{"formula": "Mn3CrSe6", "sg": "R-3", "xc": "DFT (r2SCAN)", "V/N [Å³ per atom]": 21.1}
{"formula": "CuHg2AlS4", "sg": "I-4", "case": "(110) surface", "xc": "DFT (r2SCAN)", "γ_surf [J m⁻²]": 0.54}
{"formula": "NbNiC", "sg": "P4/mmm", "xc": "DFT (PBEsol)", "V/N [Å³ per atom]": 11.1}
{"formula": "VS", "sg": "P6_3/mmc", "xc": "DFT (r2SCAN)", "E_f [eV atom⁻¹]": -1.32, "experiment": "formation enthalpy -188 kJ/mol (B8, 298 K)"}
{"formula": "Mg3V2O5", "sg": "C2/m", "case": "double counting: following, kelvin: 600", "xc": "r2SCAN+DMFT at 600 K", "DMFT magnetic-ion character of the band-edge states (lesser of the two edge values, 0 if there is no gap or a broad band defines it) [%]": 91}
{"formula": "NaZnAsO4", "sg": "P63", "xc": "hybrid DFT (HSE06)", "total magnetic moment per atom [μB per atom]": 0.00}
{"formula": "LaYCo2C2", "sg": "P-4m2", "case": "element: C, hole: whole", "xc": "r2SCAN, with a whole hole", "remark": "may be 1 to 2 eV off in a magnet with no gap", "C K-edge energy at the first inflection point (full core hole) [eV]": 282.2, "energy of the first absorption maximum at the carbon K edge in the full-core-hole (FCH) approximation [eV]": 283.0, "position of the carbon K-edge absorption maximum in the full core-hole (FCH) approximation [eV]": 287.5}
{"formula": "AgO", "sg": "P21/c", "xc": "DFT (r2SCAN)", "calculated density [g/cm³]": 7.60, "E_compound − E_competing phases [meV per atom]": -34, "cohesive energy per atom [eV atom⁻¹]": 3.01, "experiment": "density 7.713 g/cm³ (monoclinic, 298 K, X-ray density)"}
{"formula": "ZnHfMoO6", "sg": "P-42_1m", "xc": "DFT (r2SCAN)", "calculated density [g/cm³]": 6.96, "E_compound − E_competing phases [meV per atom]": 75, "cohesive energy per atom [eV atom⁻¹]": 5.90}
{"formula": "Co4IrGa8", "sg": "P4/mmm", "xc": "DFT (r2SCAN)", "shear modulus of elasticity [GPa]": 70, "tensile modulus [GPa]": 178}
{"formula": "Fe2ZnAl3", "sg": "I4_122", "xc": "DFT (r2SCAN)", "V/N [Å³ per atom]": 15.6}
{"formula": "Sn3O4", "sg": "P42/mbc", "xc": "hybrid DFT (HSE06)", "computed minimum direct band gap [eV]": 2.46, "computed energy gap including spin-orbit interaction [eV]": 2.35, "experiment": "Sn3O4 (phase not stated): optical gap 2.62 eV (hydrothermally grown microspheres)"}
{"formula": "In2SbSe5", "sg": "P3m1", "xc": "r2SCAN+rVV10", "computed minimum direct band gap [eV]": 0.33}
{"formula": "beta-SrAl2O4", "sg": "P6_3", "xc": "diffusion Monte Carlo on cohesion (with LDA's fixed nodes)", "atomisation energy per atom calculated with diffusion QMC [eV atom⁻¹]": 6.19}
{"formula": "Cu3In2Sb4", "sg": "P3", "xc": "r2SCAN+rVV10", "total magnetic moment per atom [μB per atom]": 0.00}
{"formula": "K2LiSb3O9", "sg": "Pnn2", "xc": "an optimally tuned hybrid (PBE-based, with a spin-orbit correction)", "computed band gap indirectness (E_dir − E_g) from the optimally tuned hybrid [eV]": 0.00}
{"formula": "Mn2FeWO6", "sg": "R3", "xc": "PBE0", "computed VBM–CBM gap [eV]": 2.95}
{"formula": "NaMgSiF7", "sg": "Imma", "xc": "G₀W₀@r2SCAN, before the exciton", "computed QP gap E_g (G₀W₀, no e–h interaction) [eV]": 13.21}
{"formula": "Mn2CrTe3", "sg": "Ibam", "xc": "DFT (r2SCAN)", "E_f [eV atom⁻¹]": -0.45}
{"formula": "Mo3B", "sg": "Cmcm", "xc": "DFT (r2SCAN)", "shear modulus of elasticity [GPa]": 118, "tensile modulus [GPa]": 310}
{"formula": "(1 0 1)-oriented MnFe2B surface", "sg": "Pnma", "xc": "DFT (PBEsol)", "E_vac − E_F [eV]": 4.24}
{"formula": "PtZrIrS5", "sg": "C2/m", "xc": "r2SCAN+rVV10", "computed VBM–CBM gap [eV]": 0.64}
{"formula": "PbSnS2", "sg": "R-3m", "xc": "r2SCAN+rVV10", "total magnetic moment per atom [μB per atom]": 0.00}
{"formula": "Co2IrAl4", "sg": "P4/mmm", "xc": "DFT (r2SCAN)", "remark": "the magnetic order is undecided", "total magnetic moment per atom [μB per atom]": 0.00}